DFT results

Sn4GeSiSe3S5 [P1]; r²SCAN+rVV10; V/N: 26 Å3/atom
AlHf2TaO8 [I-42m]; DFT (PBEsol); ρ: 9.29 g cm⁻³; E_compound − E_competing phases: 70 meV atom⁻¹
Zn₃SeS₂ [Cc]; DFT (r2SCAN); formation energy: -0.9 eV atom⁻¹
lithium gallium aluminum oxide (LiGa₂Al₃O₈) [P4₃32], temperature: 300; DFT (r2SCAN); largest principal value of the r2SCAN BTE lattice thermal conductivity tensor at 300 K: 29.03 W/(m·K); isotope-pure κph at T = 300 K, averaged over directions (BTE, r2SCAN): 29.32 W/(m·K); r2SCAN BTE 4ph share of heat-carrying phonon scattering at T = 300 K: 1.6 %; phonon mean free path at 50% cumulative lattice thermal conductivity at 300 K (BTE, r2SCAN): 218.9 nm; lattice thermal conductivity κa at 300 K from r2SCAN BTE calculations: 29.03 W/(m·K); phonon thermal conductivity along b at 300 K from r²SCAN Boltzmann transport calculations: 29.03 W/(m·K)
ScSi [I41/amd], spin-orbit: if heavy; phonons alone in r²SCAN, at 300 K; resistivity due to phonon scattering at 300 K, calculated with the r2SCAN functional and any correction for spin-orbit interaction: 37.75 μΩ·cm; r2SCAN electron mean free path at 300 K, including any spin-orbit correction: 5.6 nm
iridium germanide (Ir₃Ge) [I4/mcm], (001) face; DFT (r2SCAN); γ_surf: 2.4 J m⁻²
AgCuMgGeTe₄ [I4̄]; r²SCAN+rVV10; net spin moment: 0.0 μ_B/atom
Cu-Ag-Au compound CuAg₂Au₃ [P4/mmm]; r²SCAN, from the Fermi surface; directionally averaged Drude plasma energy: 8.35 eV
AlSiCN [Pmc2₁]; DFT (r2SCAN); ρ: 3.24 g cm⁻³; E_compound − E_competing phases: 20 meV atom⁻¹; atomisation energy per atom: 6.11 eV atom⁻¹
scandium technetium aluminum silicide (Sc₄Tc₂AlSi) [P4/mmm]; DFT (r2SCAN); net spin moment: 0.0 μ_B/atom
BaSnIr2O6 [Cmcm]; hybrid DFT (HSE06); computed minimum direct band gap: 3.16 eV; ρ: 7.83 g cm⁻³; E_compound − E_competing phases: 30 meV atom⁻¹
AlCrO3 [R3c], temperature: 600; r²SCAN+U; four-phonon contribution to the total scattering rate of heat-carrying phonons at 600 K (BTE, r2SCAN+U): 5.3 %; r2SCAN+U BTE phonon MFP at 50% thermal conductivity accumulation at 600 K: 27.7 nm